Computed values

* tetragonal MgPd3 (space group I4/mmm): PBEsol+DMFT highest long-lived on-site d-electron moment in the paramagnetic (PM) phase 0.021 Bohr magnetons, largest instantaneous d-shell moment m_inst 0.497 Bohr magnetons, quasiparticle mass enhancement 1.006
* WPdSi (space group Pnma), on the lattice of TiPdSi: MACE-MPA-0 (machine-learned potential) bulk modulus 123 GPa
* orthorhombic Al4GaNP4 (space group Imm2), +2% uniaxial strain along [001], other dimensions held: HSE06@PBE computed band gap 1.3 eV
* tetragonal Au2BiSr2 (space group P4/mbm): vdW-DF2 near-Fermi-level density of states (DOS, window half-width ≈ 0.2 eV) 0.517 states/eV per atom
* trigonal Hf2S4Se2Sn (space group P3m1): SevenNet-l3i5+D3(BJ) (machine-learned potential) lowest zone-centre optic mode frequency (negative when imaginary) 21.51 cm-1
* monoclinic O6Ta2Zn (space group C2), +1.2% biaxial strain in the (001) plane: PBEsol computed band gap 3.7 eV; vs experimental value: unstrained O6Ta2Zn (Pbcn): band gap = 4.36 eV
* monoclinic LaNa2ScTe4 (space group P2/m): PET-OMat-S (machine-learned potential) (remark: without LO-TO splitting) top zone-centre optical mode 200 cm-1
* orthorhombic Ag2SnTl3Zr2 (space group Fmmm): r2SCAN+SOC near-Fermi-level density of states (DOS, window half-width ≈ 0.2 eV) 0.402 states/eV per atom
* Fe4Sb4Se3S (space group P1), at 10 GPa: r2SCAN (remark: doubtful) CBM effective mass 1.75 m_e
* cubic Au3Ta (space group Pm-3m): WC ΔE_f 0.3 eV per atom
* HfTiAu2 (space group C2/m), +3.6% uniaxial strain along [100], other dimensions held: HSE06 net spin moment 0.4 Bohr magnetons per atom
* Fe4ZnGa3 (space group R-3m): r2SCAN net spin moment 1.2 Bohr magnetons per atom
* Ti3VO8 (space group Immm): PBEsol cell volume per atom 10 Å^3/atom
* orthorhombic AlB6GaN8 (space group Pmm2), at 1 GPa: r2SCAN+rVV10 computed minimum vertical band gap 2.746 eV
* orthorhombic CCsN (space group Pmmn): HSE06 (remark: without LO-TO splitting) top zone-centre optical mode 2172 cm-1
* tetragonal ordered Cs0.5Rb0.5H (space group P4/mmm), -2.4% biaxial strain in the (110) plane: AM05 ΔE vs. the undeformed cell 2.742 meV/atom, average in-plane stress (tensile positive) -0.761 GPa